ZnGa2GeO6 (space group R3) | hybrid DFT (HSE06) | theoretical band-gap energy: 4.30 eV